Simulation summary

optB88-vdW predicts that ordered PdSe1.5S0.5 [Pc] (remark: doubtful: it includes the strain energy of another functional's geometry) has a formation enthalpy of -0.22 eV/atom.
DFT-PBE gives Ag5Na3Se4 [P-43m] a formation enthalpy of -0.44 eV/atom.